Computed values

PET-MAD-S 1.6 (machine-learned potential) run on CdKRbO2 in I4mm, tetragonal finished: lowest optical-branch frequency at the BZ center (negative for an imaginary mode) = 62.39 1/cm, lattice thermal conductivity at 300 K, averaged over x, y and z = 1.546 W/m-K, κph(300 K) perpendicular to the c axis = 1.476 W/m-K, lattice thermal conductivity parallel to c (300 K) = 1.688 W/m-K, average κL at 300 K (isotopically pure) = 1.553 W/m-K
r²SCAN run on Sn2GaZnBa in I-4m2, tetragonal finished: ρλ along the c-axis = 114.1 10⁻¹⁶ Ω m²
r²SCAN run on GaPt4Ba in F-43m, cubic finished: DOS near EF (about ±0.2 eV) = 0.279 states/eV per atom
GGA-PBEsol run on Zn2Ni3Y in P6/mmm, hexagonal finished: elastic stiffness c33 = 271.1 GPa, elastic stiffness c44 = 69.99 GPa, ν_VRH = 0.281, vL (polycrystal) = 5.484 km s⁻¹, transverse elastic wave velocity in the polycrystal = 3.027 km s⁻¹, θD from elastic constants = 415.2 K
GGA-PBEsol run on half-Heusler IrNbGe in F-43m, cubic finished: computed Eg^dir = 1.142 eV
vdW-DF-C09 run on SnInHf in Cmcm, orthorhombic (remark: doubtful: it includes the strain energy of another functional's geometry) finished: enthalpy of formation = -0.24 eV per atom
PET-MAD-S 1.6 (machine-learned potential) run on In2VZr3C2 in P3m1, trigonal finished: GH = 73.95 GPa, E_VRH = 179.0 GPa, elastic stiffness c11 = 218.0 GPa, elastic stiffness c12 = 53.72 GPa, elastic stiffness c13 = 51.75 GPa, elastic stiffness c33 = 180.0 GPa
r²SCAN run on Cu3N (copper nitride) in Pm-3m, cubic finished: lowest optical-branch frequency at the BZ center (negative for an imaginary mode) = 92.54 1/cm
r²SCAN run on Co5Nb in Cmmm, orthorhombic finished: magnetic moment = 1.08 μ_B/atom
GGA-PBEsol run on FrTl2NbS4 in I-42m finished: lowest optical-branch frequency at the BZ center (negative for an imaginary mode) = 24.20 1/cm, average ε∞ = 5.828, directionally averaged long-wavelength refractive index = 2.414, extraordinary minus ordinary refractive index = -0.389
PET-OMat-S (machine-learned potential) run on Mg2Sc2Cd3Zn in P-4m2 finished: lowest optical-branch frequency at the BZ center (negative for an imaginary mode) = 49.69 1/cm
HISS run on LiRbTeI6 in P312, trigonal finished: B0 = 9 GPa
GGA-PBEsol run on Cd2Pb3SeTe4 in R-3m, rhombohedral finished: GH = 20.80 GPa, E_VRH = 54.93 GPa, elastic stiffness c11 = 79.12 GPa, elastic stiffness c12 = 35.86 GPa, elastic stiffness c13 = 40.20 GPa, elastic stiffness c33 = 69.07 GPa
LC-ωPBE run on PbSrBa in F-43m, cubic finished: computed Eg^dir = 4.522 eV
GGA-PBEsol run on MgHg4Se5 in I-4m2 finished: mean atomic volume = 28.3 Å³/atom
rSCAN run on CaSr2O3 in P-3m1, trigonal, -1% biaxial strain in the (0001) plane finished: mean atomic volume = 15.8 Å³/atom